{"compound": "Bi3Ag4SbO4S4", "space_group": "I4mm", "method": "vdW-DF-cx", "theoretical band gap [eV]": 0.4}
{"compound": "copper nickel oxide CuNiO2", "space_group": "I4_122", "system": "+3% biaxial strain in (100), no Poisson relaxation", "method": "HSE06 hybrid DFT", "near-Fermi-level density of states (DOS, window half-width ≈ 0.2 eV) [states/eV per atom]": 0.374, "E(ε) − E(0) [meV/atom]": 24.43, "mean in-plane stress (negative in compression) [GPa]": 11.95}
{"compound": "K2ZrPoO6", "space_group": "Fm-3m", "method": "TPSS", "theoretical band gap [eV]": 0.8}
{"compound": "infinite-layer NiLaO2", "system": "uniaxial [001] strain of +2.4%, laterally clamped", "method": "optPBE-vdW", "near-Fermi-level density of states (DOS, window half-width ≈ 0.2 eV) [states/eV per atom]": 0.322, "average band velocity magnitude at EF [10⁵ m/s]": 4.630, "spin polarization near EF [%]": -14.31, "largest atomic spin magnetic moment [Bohr magnetons]": 0.154}
{"compound": "magnesium zinc tin oxide Mg2ZnSnO4", "space_group": "C2/m", "method": "MS2", "remark": "doubtful: it includes the strain energy of another functional's geometry", "formation enthalpy [eV per atom]": -1.7}
{"compound": "C5H4N2O3S2", "space_group": "P-1", "system": "at 1 GPa", "method": "HSE06+D3", "largest N–ligand distance in the first coordination shell [Å]": 1.023, "relative volume variation [%]": -5.715}
{"compound": "intermetallic EuMg5", "space_group": "P6/mmm", "method": "HSE12s", "lowest optical phonon frequency at Γ (imaginary shown as negative) [cm⁻¹]": 60.00}
{"compound": "intermetallic AuZn5", "space_group": "F-43m", "method": "DFT (PBEsol)", "remark": "doubtful", "imaginary refractive index (589 nm)": 6.177}
{"compound": "C12H10CuN12", "space_group": "P-1", "system": "(001) plane strained biaxially by -1.5%", "method": "r2SCAN+D4", "magnetic moment per atom [μ_B/atom]": 0.0}
{"compound": "AgAsSeS", "space_group": "R3m", "method": "RPA@r2SCAN", "formation enthalpy [eV per atom]": -0.1}
{"compound": "barium calcium ruthenium oxide BaCaRu2O6", "space_group": "Pmn2_1", "system": "under an applied pressure of 5 GPa", "method": "r2SCAN meta-GGA", "a [Å]": 7.785, "cell length b [Å]": 5.535, "lattice constant c [Å]": 5.510, "ρ [g/cm^3]": 6.652, "mean NN distance [Å]": 2.071, "distance from barium to the closest atom in its first coordination shell [Å]": 2.530}
{"compound": "sodium strontium lanthanum bromide NaSrLaBr6", "space_group": "P3", "method": "PET-MAD-S 1.6 (machine-learned potential)", "isotropic shear modulus μ (Hill approximation) [GPa]": 16.17, "E_Hill [GPa]": 41.93, "elastic stiffness constant C11 [GPa]": 51.18, "elastic stiffness constant C12 [GPa]": 22.80, "elastic stiffness constant C13 [GPa]": 27.24, "elastic stiffness constant C33 [GPa]": 52.74}